SrGaC3 in P6/mmm
functional: r²SCAN
magnetization M: 0.00 μB per atom

Ca1 La1 Ru4 Si4 in P4/mmm, No. 123
functional: r²SCAN+rVV10
density: 6.71 g/cm^3
signed distance to the hull of all other phases (positive above): 4 meV per atom
energy of cohesion: 6.10 eV atom⁻¹
N(EF): 0.44 per eV per atom